crystal, space group, system, method, remark, result
Ni3Fe2Hf, "Imm2, no. 44", -, LDA, -, density of states within about 0.4 eV of the Fermi level 1.013 states/eV per atom; spin polarisation near the Fermi level -46.37 %; largest spin moment on one atom 2.158 μB
La5Si3O, "P63/mcm, no. 193", "B_O defect, 1 in 4", BLYP, -, density of states within about 0.4 eV of the Fermi level 0.730 states/eV per atom
Sn4Cu3PdSr2, "P-4m2, no. 115", "neutral V_Cu defect (4-fold site), 30-atom cell", r2SCAN, -, density of states within about 0.4 eV of the Fermi level 0.436 states/eV per atom
InTi3S6, "P-3m1, no. 164", -, HSE06, -, density of states within about 0.4 eV of the Fermi level 0.301 states/eV per atom
BaLu2O4, Fd-3m, "Hf substituting for Lu, 12.5% Hf", LDA, -, theoretical widest gap near the Fermi level 2.689 eV; theoretical gap between filled and empty levels 0.000 eV
MnCo4Ge6, I-42m, "(001) surface, 12.8 Å film", PET-OMat-S (machine-learned potential), -, surface energy 1.39 J/m2
NiFe2Mn, "I4/mmm, no. 139", "neutral V_Fe defect, 36-atom cell, from the pure elements", PET-OMat-S (machine-learned potential), -, formation energy 1.86 eV
Ga5N2As3, "C2, no. 5", -, LDA, -, theoretical widest gap near the Fermi level 0.203 eV; theoretical gap between filled and empty levels 0.203 eV
ordered Sn0.5Si0.5C, "R3m, no. 160", "Al_Sn defect, 1 in 7", r2SCAN, -, density of states within about 0.4 eV of the Fermi level 0.104 states/eV per atom
Al4Ir3, "R-3m, no. 166", -, r2SCAN+rVV10+SOC, -, formation energy -0.87 eV/atom
Pd3Pt3Ge2Si, "P3, no. 143", -, optB88-vdW, -, density of states within about 0.4 eV of the Fermi level 0.208 states/eV per atom
(110)-oriented Ni4Pt surface, "I4/m, no. 87", 8.0 Å film, HISS, doubtful: it includes the strain energy of another functional's geometry, surface energy 1.33 J/m2
(001)-oriented AlNi3 surface, "Pmmn, no. 59", 4.3 Å film, HSE06, doubtful: it includes the strain energy of another functional's geometry, surface energy 2.06 J/m2
LiAgMoO4, I-4, "(100) surface, 7.6 Å film", HSE06, -, ionization potential 7.98 eV
(100)-oriented Sn5AuP4 surface, "I4/mmm, no. 139", 5.9 Å film, HSE06, doubtful, density of states within about 0.2 eV of the Fermi level 0.307 states/eV per atom
CuY3, "P4/mmm, no. 123", -, PBEsol, -, volume 25.7 Å³/atom